Simulation summary

At the r2SCAN+D4 level, Ga2Te5 (digallium pentatelluride) in No. 12 shows a harmonic average of the effective mass of holes over crystal directions of 0.304 m₀.

According to hybrid DFT (HSE06), As1 O3 Sr1 in No. 12 (remark: doubtful) has a harmonic average of the effective mass of holes over crystal directions of 0.602 m₀.

According to DFT (r2SCAN), Ga1 O3 Sc1 in No. 185 has a harmonic average of the effective mass of holes over crystal directions of 2.167 m₀.

According to DFT (PBEsol), Ba3 Mo1 O6 in No. 12 has a harmonic average of the effective mass of holes over crystal directions of 1.773 m₀, a shear modulus (VRH average) of 21.70 GPa, a VRH Young's modulus of 60.64 GPa, a Poisson's ratio (Voigt–Reuss–Hill average) of 0.397 and a polycrystalline longitudinal sound velocity of 4.570 km s⁻¹.

At the rVV10 level, Ga2 I6 Sn1 in No. 146 shows a harmonic average of the effective mass of holes over crystal directions of 1.678 m₀, a shear modulus (VRH average) of 6.62 GPa, a VRH Young's modulus of 17.13 GPa, an elastic constant C11 of 27.16 GPa and an elastic constant C12 of 9.38 GPa.

At the TASK level, Ag1 Al1 Si1 Te4 in No. 82 (remark: doubtful) shows a harmonic average of the effective mass of holes over crystal directions of 0.388 m₀.

At the mTASK level, Mg3 S5 Se1 Zn3 in No. 8 shows a harmonic average of the effective mass of holes over crystal directions of 0.648 m₀.

According to BLYP, Ba2 F1 O3 Y1 in No. 129 (remark: doubtful) has a harmonic average of the effective mass of holes over crystal directions of 2.463 m₀.

At the DFT (r2SCAN) level, F3 Pb1 in No. 225 shows a harmonic average of the effective mass of holes over crystal directions of 0.890 m₀.

At the rVV10 level, Ag2CdP2S6 in C2/c (remark: doubtful) shows a harmonic average of the effective mass of holes over crystal directions of 1.192 m₀.

At the DFT (PBEsol) level, Cs1 K1 Mg1 Te2 in No. 12 (remark: doubtful) shows a harmonic average of the effective mass of holes over crystal directions of 1.105 m₀.

At the HISS level, Ti4Au4Al3Tl in P-43m shows a harmonic average of the effective mass of holes over crystal directions of 1.121 m₀, a shear modulus (VRH average) of 59.18 GPa, a VRH Young's modulus of 155.0 GPa, a highest Gamma-point phonon wavenumber of the calculated cell of 338.5 cm⁻¹, an enthalpy of mixing ΔH_mix from the F-43m end members TiAuAl and TiAuTl of 0.256 meV atom⁻¹ and a Poisson's ratio (Voigt–Reuss–Hill average) of 0.309.